First-principles data

With r2SCAN+rVV10, we obtain for a neutral Se vacancy (site 2 of 3) in Cd5SSe3Te (space group Cm) (30-atom cell, from the pure elements) an E$_{form}$ of 3.02 eV.